compound, case, theory, remark, ionic polarisation using formal charges [μC/cm²]
"rutile TiO2 with 4 Ti replaced by V, plus 1 Ti vacancy, per 16 formula units", "space group C2, lowest-energy configuration sampled, fully relaxed at zero pressure, a ≤ b in the parent rutile frame", r²SCAN+rVV10, "not checked against measurements; functionals disagree on how polar it is; the cell is polar, so this may be a frozen ferroelectric's response; undoped rutile TiO2 comes out much too soft; includes local shifts around the defects", 4.9
"(K, Ta) co-doped Ruddlesden-Popper Sr4Ti3O10 (1 K on Sr sites and 1 Ta on Ti sites per 2 formula units)", "most stable ordering found, fully relaxed to zero stress, space group C2, a ≤ b in the undistorted Ruddlesden-Popper cell", GGA-PBEsol, "not checked against measurements; the cell is polar, so this may be a frozen ferroelectric's response; includes local shifts around the defects", 8.0
perovskite BaZrO3 with 1 Zr for Ba and 1 Ba vacancy in 8 formula units, "lowest arrangement found, stress-free, space group Pmm2, pseudocubic axes a ≤ b ≤ c", GGA-PBEsol, "not checked against measurements; the cell is polar, so this may be a frozen ferroelectric's response; includes local shifts around the defects", 23.5
"(Y, F) co-substituted perovskite BaTiO3 (1 Y on Ti sites and 1 F on O sites per 8 formula units)", "minimum-energy configuration among those sampled, fully optimized, P1 symmetry, a ≤ b ≤ c in pseudocubic notation", r²SCAN+rVV10, "not checked against measurements; the cell is polar, so this may be a frozen ferroelectric's response; includes local shifts around the defects", 22.0
(111) superlattice composed of the perovskites BaTiO3 and CaTiO3, "2/2 cation-layer sequence, fully relaxed, R3 symmetry, pseudocubic axes in ascending order a ≤ b ≤ c", GGA-PBEsol, "not checked against measurements; the cell is polar, so this may be a frozen ferroelectric's response", 27.8
rutile TiO2 with 2 Ga_Ti and 1 V_O per 8-f.u. cell, "lowest-energy arrangement considered, (101) film with in-plane lattice parameters fixed to those of MoO2, SG P1, axes as in ideal rutile", DFT-LDA, not checked against measurements; for one orientation of the dopants; the film keeps a shear from its dopants' order; undoped rutile TiO2 comes out much too soft; includes local shifts around the defects, 13.8
"(Ba, Zr) co-substituted perovskite SrTiO3 (1 Ba on Sr sites and 1 Zr on Ti sites per 8 formula units)", "one quasi-random cell, stress-free, space group R3, pseudocubic axes a ≤ b ≤ c", r²SCAN+rVV10, "not checked against measurements; the cell is polar, so this may be a frozen ferroelectric's response; omits the quantum motion that keeps real SrTiO3 non-polar; includes local shifts around the defects", 16.7
"(Dy, H) co-doped rutile TiO2 (1 Ti-site Dy and 1 interstitial H in 16 f.u.)", "space group P1, lowest-energy configuration sampled, fully relaxed at zero pressure, a ≤ b in the parent rutile frame", GGA-PBEsol, "not checked against measurements; the rutile cell can't hold a distortion that may lower it; the cell is polar, so this may be a frozen ferroelectric's response; undoped rutile TiO2 comes out much too soft; includes local shifts around the defects", 10.1